{"formula": "SnSrSe2", "sg": "#11", "xc": "r2SCAN+rVV10", "Sn 5s PDOS per atom integrated over occupied states": 1.9, "centre of gravity of the occupied Sn 5s states with respect to the top of the valence band [eV]": -6.02, "Sn 5p PDOS per atom integrated over occupied states": 1.7, "Se 4p PDOS per atom integrated over occupied states": 5.0, "centre of gravity of the occupied Se 4p states with respect to the top of the valence band [eV]": -2.77}
{"formula": "GaZr2Ge", "sg": "#11", "xc": "r2SCAN", "Ge 4s PDOS per atom integrated over occupied states": 1.2, "E_F-referenced center of mass of the occupied Ge 4s partial DOS [eV]": -9.17, "Ge 4p PDOS per atom integrated over occupied states": 2.9, "E_F-referenced center of mass of the occupied Ge 4p partial DOS [eV]": -3.20}
{"formula": "Au2Sr6NS", "sg": "#14", "xc": "r2SCAN+rVV10", "Au 5d PDOS per atom integrated over occupied states": 9.9, "E_F-referenced center of mass of the occupied Au 5d partial DOS [eV]": -4.51, "N 2p PDOS per atom integrated over occupied states": 4.9, "E_F-referenced center of mass of the occupied N 2p partial DOS [eV]": -1.90, "S 3p PDOS per atom integrated over occupied states": 5.4, "E_F-referenced center of mass of the occupied S 3p partial DOS [eV]": -3.68}
{"formula": "Fe13Ge3", "sg": "#221", "xc": "r2SCAN", "Fe 3d PDOS per atom integrated over occupied states": 6.8, "E_F-referenced center of mass of the occupied Fe 3d partial DOS [eV]": -2.66, "Ge 4s PDOS per atom integrated over occupied states": 1.5, "E_F-referenced center of mass of the occupied Ge 4s partial DOS [eV]": -10.07, "Ge 4p PDOS per atom integrated over occupied states": 3.4, "E_F-referenced center of mass of the occupied Ge 4p partial DOS [eV]": -4.62}
{"formula": "Sc6Cu16Al7", "sg": "Fm-3m", "xc": "r2SCAN", "Sc 3d PDOS per atom integrated over occupied states": 1.9, "E_F-referenced center of mass of the occupied Sc 3d partial DOS [eV]": -1.79, "Cu 3d PDOS per atom integrated over occupied states": 9.7, "E_F-referenced center of mass of the occupied Cu 3d partial DOS [eV]": -3.50, "Al 3p PDOS per atom integrated over occupied states": 2.9, "E_F-referenced center of mass of the occupied Al 3p partial DOS [eV]": -3.17}
{"formula": "Sr2CrReO6", "sg": "Fm-3m", "xc": "r2SCAN+U", "Cr 3d PDOS per atom integrated over occupied states": 4.1, "E_F-referenced center of mass of the occupied Cr 3d partial DOS [eV]": -3.87, "Re 5d PDOS per atom integrated over occupied states": 4.4, "E_F-referenced center of mass of the occupied Re 5d partial DOS [eV]": -5.33, "O 2p PDOS per atom integrated over occupied states": 5.1, "E_F-referenced center of mass of the occupied O 2p partial DOS [eV]": -4.95}
{"formula": "Ga(NO2)(NO3)4", "sg": "I-4", "xc": "r2SCAN+rVV10", "Ga 4s PDOS per atom integrated over occupied states": 0.6, "centre of gravity of the occupied Ga 4s states with respect to the top of the valence band [eV]": -7.62, "Ga 4p PDOS per atom integrated over occupied states": 0.9, "centre of gravity of the occupied Ga 4p states with respect to the top of the valence band [eV]": -6.35, "N 2p PDOS per atom integrated over occupied states": 1.9, "centre of gravity of the occupied N 2p states with respect to the top of the valence band [eV]": -8.29}
{"formula": "SnPO4", "sg": "#12", "xc": "r2SCAN", "Sn 5s PDOS per atom integrated over occupied states": 1.3, "centre of gravity of the occupied Sn 5s states with respect to the top of the valence band [eV]": -4.36, "Sn 5p PDOS per atom integrated over occupied states": 0.8, "centre of gravity of the occupied Sn 5p states with respect to the top of the valence band [eV]": -5.26, "P 3p PDOS per atom integrated over occupied states": 1.1, "centre of gravity of the occupied P 3p states with respect to the top of the valence band [eV]": -5.63}
{"formula": "NaIBr", "sg": "#12", "xc": "r2SCAN+rVV10", "I 5p PDOS per atom integrated over occupied states": 5.1, "centre of gravity of the occupied I 5p states with respect to the top of the valence band [eV]": -2.06, "Br 4p PDOS per atom integrated over occupied states": 5.7, "centre of gravity of the occupied Br 4p states with respect to the top of the valence band [eV]": -2.31}
{"formula": "C6H13N3O9S2", "sg": "P-1", "xc": "r2SCAN+rVV10", "C 2p PDOS per atom integrated over occupied states": 2.6, "centre of gravity of the occupied C 2p states with respect to the top of the valence band [eV]": -5.10, "H 1s PDOS per atom integrated over occupied states": 0.5, "centre of gravity of the occupied H 1s states with respect to the top of the valence band [eV]": -6.71, "O 2p PDOS per atom integrated over occupied states": 4.8, "centre of gravity of the occupied O 2p states with respect to the top of the valence band [eV]": -2.68}
{"formula": "In3Pt2RhMg3", "sg": "#189", "xc": "r2SCAN", "Rh 4d PDOS per atom integrated over occupied states": 8.6, "E_F-referenced center of mass of the occupied Rh 4d partial DOS [eV]": -2.34, "Pt 5d PDOS per atom integrated over occupied states": 9.3, "E_F-referenced center of mass of the occupied Pt 5d partial DOS [eV]": -3.09, "In 5s PDOS per atom integrated over occupied states": 1.3, "E_F-referenced center of mass of the occupied In 5s partial DOS [eV]": -5.99}
{"formula": "NiCeSi", "sg": "#109", "xc": "r2SCAN", "Ce 5d PDOS per atom integrated over occupied states": 2.4, "E_F-referenced center of mass of the occupied Ce 5d partial DOS [eV]": -2.42, "Ce 4f PDOS per atom integrated over occupied states": 1.0, "E_F-referenced center of mass of the occupied Ce 4f partial DOS [eV]": -0.61, "Ni 3d PDOS per atom integrated over occupied states": 8.8, "E_F-referenced center of mass of the occupied Ni 3d partial DOS [eV]": -2.10}
{"formula": "NiCoLaP2", "sg": "#119", "xc": "r2SCAN", "La 5d PDOS per atom integrated over occupied states": 2.2, "La 4f PDOS per atom integrated over occupied states": 0.2, "E_F-referenced center of mass of the occupied La 4f partial DOS [eV]": -1.91, "Co 3d PDOS per atom integrated over occupied states": 7.9, "E_F-referenced center of mass of the occupied Co 3d partial DOS [eV]": -2.54, "Ni 3d PDOS per atom integrated over occupied states": 8.8}
{"formula": "Sc5Bi4", "sg": "I4/m", "xc": "r2SCAN+rVV10", "Sc 3d PDOS per atom integrated over occupied states": 1.8, "E_F-referenced center of mass of the occupied Sc 3d partial DOS [eV]": -1.83, "Bi 6s PDOS per atom integrated over occupied states": 1.7, "E_F-referenced center of mass of the occupied Bi 6s partial DOS [eV]": -11.00, "Bi 6p PDOS per atom integrated over occupied states": 3.9, "E_F-referenced center of mass of the occupied Bi 6p partial DOS [eV]": -2.48}
{"formula": "Lu(CO3)(OH)", "sg": "#19", "xc": "r2SCAN", "Lu 5d PDOS per atom integrated over occupied states": 1.1, "centre of gravity of the occupied Lu 5d states with respect to the top of the valence band [eV]": -3.36, "Lu 4f PDOS per atom integrated over occupied states": 14, "centre of gravity of the occupied Lu 4f states with respect to the top of the valence band [eV]": -1.87, "H 1s PDOS per atom integrated over occupied states": 0.3, "centre of gravity of the occupied H 1s states with respect to the top of the valence band [eV]": -4.79}
{"formula": "Ca2NaCs3F9", "sg": "#164", "xc": "r2SCAN", "Cs 5p PDOS per atom integrated over occupied states": 5.9, "E_F-referenced center of mass of the occupied Cs 5p partial DOS [eV]": -4.30, "F 2p PDOS per atom integrated over occupied states": 5.7, "E_F-referenced center of mass of the occupied F 2p partial DOS [eV]": -0.69}